crystal  symmetry  method  formation energy from the elements [eV/atom]  lab value
HfOS  P4/nmm  r²SCAN  -2.80  -
tetragonal Cs2LiAsO4  I-4, #82  r²SCAN  -1.91  -
rhombohedral Pb2HgWO6  R3, #146  r²SCAN  -1.53  -
trigonal CuTaNbS4  P3m1, #156  r²SCAN+rVV10  -1.09  -
cotunnite-type BaCl2  -  r²SCAN0  -3.02  formation enthalpy -859.8 kJ/mol (C23, 298 K)
triclinic Cd2Ni3F15  P1, #1  r²SCAN+U  -1.87  -
tetragonal KLu2F7  P4/mbm, #127  r²SCAN+rVV10  -4.13  -
rhombohedral Y4As2Te3  R-3m, #166  r²SCAN+rVV10  -1.64  -
CsNb2Cl7  Fdd2  HSE06  -1.58  -
hexagonal BaF2  P-6, #174  HSE06  -3.97  BaF2 (Fm-3m): formation enthalpy -1207.1 kJ/mol, or -4.1703 eV/atom (298 K)
cubic AgIrTe2  Fd-3m, #227  r²SCAN  -0.07  -
monoclinic CdAl2Se4  Pc, #7  HSEsol  -0.95  -